Task: estimate the HSE06 result for substitutional platinum on the silicon site (Pt_Si) in beta-Si₃N₄ (charge +1, spin 1/2, about Cs symmetry, nucleus: Pt with 4 N at 1.84 to 2.00 Å, part of the defect and with the most spin) (remark: transition-metal guests' couplings missed their lab check; much of the isotropic part may be the PAW potential's error; the orbital term is left out, and may be large).
Answer: isotropic hfcc for ¹⁹⁵Pt -765 MHz

Q: What does DD-PBE0 on HSE06 geometries give for a platinum substitutional (Pt_Si) in diamond cubic Si (No. 227) (charge -1, spin 1/2, about C1 symmetry, nucleus: Pt with 4 Si at 2.31 to 2.34 Å, part of the defect and with the most spin) (remark: transition-metal guests' couplings missed their lab check; not the lowest state that a search found; the ground state is unsure; much of the isotropic part may be the PAW potential's error; the orbital term is left out, and may be large)?
A: The isotropic hfcc for ¹⁹⁵Pt is -216 MHz.

Q: What does PBEsol on HSE06 geometries give for an interstitial platinum atom (Ptᵢ) in low quartz (SiO₂) (charge +1, spin 1/2, about C2 symmetry, nucleus: Pt with 2 O at 2.05 Å, part of the defect and with the most spin) (remark: transition-metal guests' couplings missed their lab check; much of the isotropic part may be the PAW potential's error; the orbital term is left out, and may be large)?
A: The isotropic hfcc for ¹⁹⁵Pt is 8052 MHz.

Task: estimate the PBEsol on HSE06 geometries result for substitutional platinum on the zinc site (Pt_Zn) in B4 ZnO (charge +2, spin 1, about C3v symmetry, nucleus: Pt with 5 O at 2.00 to 2.03 Å, part of the defect and with the most spin) (remark: transition-metal guests' couplings missed their lab check; the ground state is unsure; much of the isotropic part may be the PAW potential's error; the orbital term is left out, and may be large).
Answer: isotropic hfcc for ¹⁹⁵Pt -722 MHz